First-principles data

a (11-21)-oriented Pt<sub>2</sub>Mn<sub>7</sub>I<sub>14</sub> surface [P-3, no. 147] was studied in r²SCAN+U+rVV10 (remark: perhaps lowered by a distortion), where its γ<sub>surf</sub> equals 0.2 J m-2.
Within DFT (r2SCAN), orthorhombic cesium molybdate is found to have an ε<sub>elec</sub> from r2SCAN of 2.72.
Within DFT (r2SCAN), Sc<sub>12</sub>K<sub>2</sub>Ge<sub>3</sub>PS<sub>11</sub> [Ama2, no. 40] is found to have a formation energy of -1.9 eV atom⁻¹.
6H-perovskite Ru<sub>2</sub>InBa<sub>3</sub>O<sub>9</sub> was studied in DFT (r2SCAN), where its formation energy equals -2.2 eV atom⁻¹.
Within r²SCAN+rVV10, Hf(BH4)2F2 [I-4] is found to have a formation energy of -0.9 eV atom⁻¹.
Within DFT (r2SCAN), a (010)-oriented La<sub>2</sub>Si<sub>3</sub> surface [Cmcm, no. 63] is found to have a r2SCAN E<sub>ads</sub>(N<sub>2</sub>, molecular) of -0.72 eV.
Within hybrid DFT (HSE06), TaY<sub>3</sub>O<sub>7</sub> [C222<sub>1</sub>, no. 20] is found to have a calculated energy band gap of 5.2 eV.
Within DFT (r2SCAN), a (130)-oriented La<sub>3</sub>CBi surface [Cmmm, no. 65] is found to have a γ<sub>surf</sub> of 0.6 J m-2.
The (100) surface of Li3In17N18 [Pm] was studied in DFT (r2SCAN), where its γ<sub>surf</sub> equals 1.3 J m-2.
Within DFT (r2SCAN), IrZr<sub>3</sub> [P4/mmm, no. 123] is found to have a formation energy of -0.5 eV atom⁻¹.
Within r²SCAN+rVV10, CuN<sub>2</sub>AsF<sub>6</sub> [P2<sub>1</sub>2<sub>1</sub>2<sub>1</sub>, no. 19] is found to have a density ρ of 3.42 g/cc, a decomposition energy (negative if stable) of 38 meV/atom and an atomization energy per atom of 3.89 eV atom⁻¹.
Within DFT (r2SCAN), magnesium zirconate [R-3, no. 148] is found to have a density ρ of 4.68 g/cc, a decomposition energy (negative if stable) of 70 meV/atom and an atomization energy per atom of 6.55 eV atom⁻¹.
Within DFT (r2SCAN), CoScC [P4<sub>2</sub>/mmc, no. 131] is found to have a formation energy of -0.4 eV atom⁻¹.
Rb2ZnSiH6 [R-3m] was studied in a fit to the RPA's screening (on r²SCAN's bands), where its inverse range of the dielectric screening equals 1.13 Å⁻¹.
Within DFT (r2SCAN), ordered LiMg<sub>0.25</sub>Zn<sub>0.75</sub>N [P-43m, no. 215] is found to have a B<sub>0</sub> of 123 GPa.
Within r²SCAN+U, Mn<sub>6</sub>BaO<sub>12</sub> [C2/m, no. 12] is found to have a volume per atom of 11 Å3/atom.
CaRe8Ru47 [P-6m2] was studied in DFT (r2SCAN), where its density ρ equals 13.51 g/cc, its decomposition energy (negative if stable) equals 53 meV/atom, its atomization energy per atom equals 6.40 eV atom⁻¹ and its electronic density of states at the Fermi level N(E<sub>F</sub>) equals 0.75 per eV per atom.
Within DFT (r2SCAN), a (001)-oriented TiAgO<sub>2</sub>F surface [Ima2, no. 46] is found to have a γ<sub>surf</sub> of 0.8 J m-2.
ScGeTe3 [R-3] was studied in TASK, where its calculated E<sub>g</sub>^dir − E<sub>g</sub> (TASK) equals 0.43 eV.
Pd<sub>7</sub>SrClF<sub>15</sub> [R3, no. 146] (element: Pd) was studied in r²SCAN+U+V, where its mean r2SCAN linear-response U equals 4.64 eV and its average intersite interaction V with the ligands from r2SCAN linear-response theory equals 1.03 eV.
Within DFT (r2SCAN), the (10-1) surface of Zn2Sn2AsP3 [C2] is found to have a γ<sub>surf</sub> of 0.9 J m-2.
Within r²SCAN+rVV10, TiSeS [Pnma, no. 62] is found to have a volume per atom of 21 Å3/atom.
Within DFT (r2SCAN), Hf<sub>8</sub>AuC<sub>4</sub>PBr<sub>7</sub> [Cm, no. 8] is found to have a density ρ of 8.41 g/cc, a decomposition energy (negative if stable) of 136 meV/atom, an atomization energy per atom of 5.82 eV atom⁻¹ and an electronic density of states at the Fermi level N(E<sub>F</sub>) of 0.14 per eV per atom.
Lu12V8C19 [R-3m] was studied in DFT (r2SCAN), where its B<sub>0</sub> equals 179 GPa.